DFT results

compound	case	functional	remark	mean length of the bonds involved in the stretch [Å]
α-cristobalite SiO2(101) with 4.9 single silanols per nm²	band of the Si-O stretch of O bonded to Hf and Si (mixed with the bend of OH bonded to Hf and Si; one mode per cell) at the reacting site after the step O-HfCl3* + N2H4 → O-HfCl2(NHNH2)* + HCl (earlier: HfCl4 binds at O-H and loses Cl as HCl), 1.6 nm² cell	rev-vdW-DF2	the product may have lower forms	1.621
clean silicon (100) surface with p(2×2) dimer buckling	band of the C-H stretch of CH2 bonded to C and N (mixed with the symmetric C-H stretch of CH3 bonded to N; the lower in wavenumber of 2 such; 2 modes per cell) at the reacting site after the step Hf(NEtMe)4 → Hf(NEtMe)3* + NEtMe*, 1.2 nm² cell	rev-vdW-DF2	the product may have lower forms	1.115